Computed values

Calculations on C$_{\mathrm{i}}$ in CoNi$_{7}$Si$_{8}$ (P$\bar{1}$) with PBEsol yield an E$_{bind}$ (single C interstitial) of -2.90 eV, a V(host + one C atom) − V(host) of 8.2 Å³ and a ΔM$_{tot}$ of the cell on adding one C atom of 0.00 μ_B.

With r2SCAN, we obtain for C$_{\mathrm{i}}$ in Pd$_{5}$B (P2$_{1}$/c) an E$_{bind}$ (single C interstitial) of -1.62 eV, a V(host + one C atom) − V(host) of 8.3 Å³ and a ΔM$_{tot}$ of the cell on adding one C atom of 0.00 μ_B.

Calculations on C$_{\mathrm{i}}$ in Hf$_{7}$SiO$_{16}$ (P1) with r2SCAN (remark: with the framework broken) yield an E$_{bind}$ (single C interstitial) of -4.28 eV.

Calculations on C$_{\mathrm{i}}$ in Zr$_{7}$O$_{8}$N$_{4}$ (P1) with r2SCAN yield an E$_{bind}$ (single C interstitial) of -3.64 eV, a V(host + one C atom) − V(host) of 4.7 Å³ and a ΔM$_{tot}$ of the cell on adding one C atom of 0.00 μ_B.

With PBEsol, we obtain for interstitial C in beta-ZrSi (Cmcm) an E$_{bind}$ (single C interstitial) of -1.86 eV, a V(host + one C atom) − V(host) of 7.2 Å³ and a ΔM$_{tot}$ of the cell on adding one C atom of 0.00 μ_B.

Calculations on C$_{\mathrm{i}}$ in Sc$_{2}$AsS (R$\bar{3}$m) with r2SCAN yield an E$_{bind}$ (single C interstitial) of -2.91 eV, a V(host + one C atom) − V(host) of 12.6 Å³ and a ΔM$_{tot}$ of the cell on adding one C atom of 0.00 μ_B.

Calculations on C$_{\mathrm{i}}$ in CsSmSiS$_{4}$ (P2$_{1}$2$_{1}$2$_{1}$) with r2SCAN+rVV10 (remark: with the framework broken) yield an E$_{bind}$ (single C interstitial) of -3.68 eV.

Calculations on C$_{\mathrm{i}}$ in Cr$_{5}$N$_{6}$ (P6$_{3}$/mcm) with r2SCAN yield an E$_{bind}$ (single C interstitial) of -2.69 eV, a V(host + one C atom) − V(host) of 12.2 Å³ and a ΔM$_{tot}$ of the cell on adding one C atom of 2 μ_B.

Calculations on C$_{\mathrm{i}}$ in Y$_{2}$Zr$_{2}$N$_{3}$ (C2/m) with r2SCAN yield an E$_{bind}$ (single C interstitial) of 1.42 eV, a V(host + one C atom) − V(host) of -1.7 Å³ and a ΔM$_{tot}$ of the cell on adding one C atom of 0.00 μ_B.

With r2SCAN, we obtain for C$_{\mathrm{i}}$ in SrNb$_{4}$O$_{6}$ (P4/mmm) an E$_{bind}$ (single C interstitial) of 0.03 eV, a V(host + one C atom) − V(host) of 6.2 Å³ and a ΔM$_{tot}$ of the cell on adding one C atom of 0.00 μ_B.

With r2SCAN, we obtain for C$_{\mathrm{i}}$ in ZrTa$_{2}$C (Cmmm) an E$_{bind}$ (single C interstitial) of 1.06 eV, a V(host + one C atom) − V(host) of 6.8 Å³ and a ΔM$_{tot}$ of the cell on adding one C atom of 0.00 μ_B.

With r2SCAN, we obtain for C$_{\mathrm{i}}$ in inverse spinel Zn$_{2}$SnO$_{4}$ (Imma) an E$_{bind}$ (single C interstitial) of -4.62 eV, a V(host + one C atom) − V(host) of 12.5 Å³ and a ΔM$_{tot}$ of the cell on adding one C atom of 0.00 μ_B.